{"compound": "gaseous NiCl2(tmeda)⁺", "system": "quartet, cation of: dichloro(tetramethylethylenediamine)nickel", "method": "PBE0-D3(BJ)//ωB97X-D3(BJ)", "remark": "a ground state's spin is unsure", "electronic energy difference E(doublet) − E(quartet) [eV]": 0.20}
{"compound": "gaseous Cr(CO)4(N2)⁺", "system": "quartet, cation of: tetracarbonyl(dinitrogen)chromium", "method": "r2SCAN-D4//ωB97X-D3(BJ)", "remark": "a ground state's spin is unsure", "electronic energy difference E(doublet) − E(quartet) [eV]": -0.06}
{"compound": "gaseous Co(acac)(CO)⁺", "system": "quartet, cation of: (acetylacetonato)(carbonyl)cobalt", "method": "ωB97M-V//ωB97X-D3(BJ)", "electronic energy difference E(doublet) − E(quartet) [eV]": 0.34}
{"compound": "gaseous CoCp(PF3)⁺", "system": "quartet, cation of: (cyclopentadienyl)(trifluorophosphine)cobalt", "method": "r2SCAN-D4//ωB97X-D3(BJ)", "remark": "the doublet is spin-contaminated, so the true gap may differ much; a ground state's spin is unsure", "electronic energy difference E(doublet) − E(quartet) [eV]": -0.04}